DFT results

ωB97M-V/C-PCM//B3LYP-D4 run on cleavage of the Si–N bond of the silicon nitride cluster model Si(NH2)(OH)2-NH2 by HF in aqueous solution, with 3 extra explicit water molecules and 1 M etchant, via an associative route (remark: this method missed its lab check; the change with temperature is unreliable; ωB97M-V's Si-N barriers are far below those from measured etch rates) finished: lg(k/s⁻¹) per bond from Eyring theory at 80 °C and c(etchant) = 1 mol/L = 8.9
HSE06 run on rutile GeO2 (P42/mnm), Ru on Ge's site, in its lowest form at each charge (remark: the supercell may bias an open shell's anisotropy; not checked against measurements) finished: CTL (+1/0) referenced to the valence band edge, cell volume changed hydrostatically by -1.5% = 0.873 eV, CTL (+1/0) referenced to the valence band edge, cell volume changed hydrostatically by +1.5% = 0.893 eV, CTL (+1/0) referenced to the valence band edge, -2% in-plane biaxial strain on (001) = 0.827 eV, CTL (+1/0) referenced to the valence band edge, +2% in-plane biaxial strain on (001) = 0.987 eV, defect level E(+1/0) − E_v, uniaxially stressed along [100] to -1% strain = 0.879 eV, defect level E(+1/0) − E_v, uniaxially stressed along [100] to +1% strain = 0.900 eV
r2SCAN + T-matrix and Boltzmann transport run on cubic diamond (carbon), As_i defect, charge state +1, 2 unpaired electrons, free-carrier scattering neglected, defect concentration 1 × 10²⁰ cm⁻³ (remark: this method missed its lab check on dopants that give free carriers; leaves out scattering by the defect's spin or reorientation) finished: mean defect scattering rate of 4 THz phonons = 8.0 ns⁻¹, mean defect scattering rate of 6 THz phonons = 490 ns⁻¹, mean defect scattering rate of 8 THz phonons = 440 ns⁻¹, mean defect scattering rate of 12 THz phonons = 210 ns⁻¹, mean defect scattering rate of 16 THz phonons = 190 ns⁻¹, mean defect scattering rate of 24 THz phonons = 140 ns⁻¹
rev-vdW-DF2 run on bare (0001)-oriented cobalt surface, ordered monolayer of the carboxylic acid C13H26O2 (R-COOH → RCOO* + ½ H2, R = dodecyl), grafting density 3.81 molecules/nm², 1 per simulation cell (remark: this kind of calculation missed its lab check; such changes were mostly too negative) finished: WF shift vs. uncoated substrate = -1.41 eV
LAK on r2SCAN geometries run on non-crystalline InGaZnO4, In atom (bonded to 6 O; to 5 O without the defect; 3.92 Å from the defect) at an O vacancy (charge +2; the missing O was bonded to 2 Ga and 1 Zn; nearest metals Ga at 2.1 Å, Zn at 2.2 Å, Ga at 2.6 Å, Zn at 3.0 Å and In at 3.2 Å) (remark: such values missed their lab check, which had only other elements; a learned potential made the glass) finished: ¹¹⁵In quadrupolar coupling constant C_Q = 148 MHz
ωB97M-V//ωB97X-D3(BJ) run on the gas-phase dissociative electron attachment e⁻ + SeOF4 → SeF4⁻ + O (remark: not checked against measurements; unsure, as CCSD(T) disagrees) finished: thermochemical threshold at 0 K = -0.53 eV
r²SCAN run on amorphous indium gallium zinc oxide with an atomic ratio of In:Ga:Zn = 2:2:1, Ga atom (bonded to 4 O; 2.76 Å from the defect) at interstitial H (charge -1; as a hydroxyl; nearest metals Ga at 2.3 Å, Ga at 2.8 Å, In at 2.9 Å, Zn at 2.9 Å and In at 3.3 Å) (remark: such values missed their lab check; a learned potential made the glass; metals trap two of the electrons, and in HSE06 such forms are almost never as stable as charge +1; includes a lasting rearrangement of the glass) finished: C_Q (e²qQ/h) of ⁷¹Ga = -14.7 MHz, asymmetry parameter of the nuclear quadrupole interaction = 0.74
r2SCAN+rVV10 run on Co(acac)3/hydroxylated α-Al2O3(0001), bridging OH density 15.3 nm⁻², coverage 0.73 × 10¹⁴ cm⁻², molecular state finished: E_def(surface) = 0.03 eV, adsorbate deformation energy = 0.05 eV, interaction energy (E_int) of the distorted fragments, adsorbate and surface = -0.97 eV, ΔE_c,nl on adsorption (nonlocal dispersion term) = -0.61 eV
LAK ΔSCF on r2SCAN geometries run on m-HfO2(010) with TiN(001) top and bottom electrodes and 3.7 additional O atoms per nm², O atom (bonded to 1 Ti at 1.96 Å and 2 Hf at 2.02 to 2.04 Å; 0.1 Å from the defect's centre; 1.9 Å into the monoclinic HfO2(010) from the electrode's outer plane) at an O vacancy (2.0 Å into the monoclinic HfO2(010) from the electrode's outer plane) in a stack (remark: atoms' shifts narrowly missed their lab check; one small model of the interface; includes a wider rearrangement of the stack; atoms move off their sites; the defect has rebonded away from its first site; the shift's zero is unsure by a few tenths of an eV) finished: O 1s XPS chemical shift relative to the average binding energy 3–5.5 Å from the metal electrode in defect-free monoclinic HfO2(010) = -0.23 eV
rev-vdW-DF2 run on single Au atom on free-standing monolayer 1H-TaS2 with one S of the top layer substituted by O (remark: not checked against measurements) finished: permeation barrier through the sheet from the upper side, relative to the adsorption site where the atom lands = 2.85 eV, activation energy for passing through the sheet from below, starting from the landing site = 2.94 eV
binary-encounter-Bethe (BEB) theory on Hartree-Fock orbitals with an ωB97M-V threshold run on gaseous Si(OH)(OMe)2, name: hydroxodimethoxosilicon (remark: not checked against measurements) finished: total electron impact ionisation cross-section at 50 eV = 11.4 Å², total electron impact ionisation cross-section at 70 eV = 12.5 Å², total electron impact ionisation cross-section at 100 eV = 12.6 Å², total electron impact ionisation cross-section at 200 eV = 10.5 Å², total electron impact ionisation cross-section at 500 eV = 6.36 Å², total electron impact ionisation cross-section at 1000 eV = 3.90 Å²
transition-state theory on r2SCAN+rVV10 run on Ru(0001) with 8.9×10¹⁴ O/cm² on its terrace, etch step *RuO + *O → RuO2(g) (the Ru is an adatom, and takes O from the terrace), A = 1.01 nm² per surface cell (remark: not checked against measurements; the products lie above the transition state) finished: base-10 logarithm of the rate constant over the barrier, in s⁻¹, at 25 °C = 4.7, base-10 logarithm of the rate constant over the barrier, in s⁻¹, at 250 °C = 8.5, base-10 logarithm of the rate constant over the barrier, in s⁻¹, at 600 °C = 10.5